Computed values

| formula | symmetry | functional | theoretical band gap [eV] |
|---|---|---|---|
| LiLuPdSi | No. 216 | DD-PBE0 | 0.63 |